First-principles data

Formula & Symmetry & Case & Functional & Remark & Result \\
\hline
cubic HfO$_2$ & Fm$\bar{3}$m, #225 & - & MS2 & - & hole conductivity effective mass (directional harmonic mean) 0.702 mₑ \\
YScIn$_2$Al$_2$N$_6$ & P3m1, #156 & - & DFT-PBEsol & - & hole conductivity effective mass (directional harmonic mean) 0.690 mₑ \\
Rb$_2$CaH$_4$ & I4/mmm, #139 & -1% biaxial strain in the (110) plane & DFT-PBEsol & - & hole conductivity effective mass (directional harmonic mean) 1.320 mₑ; energy relative to the unstrained structure 0.657 meV per atom; average in-plane stress (tensile positive) -0.437 GPa \\
SnSi$_5$Ge$_6$ & C2, #5 & +3% uniaxial strain along [010] & DFT-PBE & doubtful: the gap is so narrow that the bands may be inverted & hole conductivity effective mass (directional harmonic mean) 0.083 mₑ \\
Ta$_2$O$_5$ & Cmmm, #65 & +0.8% biaxial strain in the (001) plane & DFT (LDA) & - & hole conductivity effective mass (directional harmonic mean) 2.133 mₑ; energy relative to the unstrained structure 3.042 meV per atom; average in-plane stress (tensile positive) 4.794 GPa \\
ZrSiC$_2$ & P3m1, #156 & - & DFT-PBEsol & - & hole conductivity effective mass (directional harmonic mean) 1.153 mₑ \\
ordered W$_{0.5}$Mo$_{0.5}$S$_{1.75}$Se$_{0.25}$ & P3m1, #156 & -0.5% biaxial strain in the (0001) plane & GFN1-xTB (tight binding) & - & hole conductivity effective mass (directional harmonic mean) 0.820 mₑ; energy relative to the unstrained structure 0.569 meV per atom; average in-plane stress (tensile positive) -1.055 GPa \\
Ba$_2$SbTaS$_6$ & R$\bar{3}$, #148 & - & DFT-PBE & doubtful & hole conductivity effective mass (directional harmonic mean) 0.223 mₑ \\
PbZn$_5$S$_3$Se$_3$ & P3m1, #156 & - & r2SCAN+D3(BJ) & - & hole conductivity effective mass (directional harmonic mean) 0.509 mₑ \\
SbTaCl$_8$ & P2, #3 & - & DFT-PBE & - & hole conductivity effective mass (directional harmonic mean) 1.828 mₑ \\
HfTeO$_4$ & Cmmm, #65 & - & DFT (LDA) & - & hole conductivity effective mass (directional harmonic mean) 2.900 mₑ \\
β-Ge$_3$N$_4$ & P6$_3$/m, #176 & +2.4% biaxial strain in the (0001) plane, other dimensions held & PW91 & doubtful & hole conductivity effective mass (directional harmonic mean) 3.294 mₑ \\
NaLaW2O8 & I-4 & +3% uniaxial strain along [001] & DFT-PBE & - & hole conductivity effective mass (directional harmonic mean) 2.604 mₑ; energy relative to the unstrained structure 2.479 meV per atom; uniaxial tensile stress (negative in compression) 2.210 GPa \\
Lu$_2$ZrN$_2$S$_2$ & P$\bar{6}$m2, #187 & - & revPBE & - & hole conductivity effective mass (directional harmonic mean) 0.272 mₑ \\
Mg4Hf2SnSiN8 & P1 & - & DFT-PBE & - & hole conductivity effective mass (directional harmonic mean) 2.181 mₑ \\
Ca$_2$TiSnO$_6$ & P4/mmm, #123 & at 9 GPa & DFT-PBE & - & hole conductivity effective mass (directional harmonic mean) 1.149 mₑ \\